First-principles data

rev-vdW-DF2 run on saddle point for O migration into the Ti(0001) surface, 1.9 O atoms/nm², between its most stable site up to 2.15 Å deep and that 2.15 to 4.3 Å deep (remark: magnetic, but relaxed without spin) finished: vertical offset of O above the highest atoms of the clean substrate = -1.46 Å, nearest-neighbor O–Ti distance = 1.95 Å, Bader charge on O = -1.36 e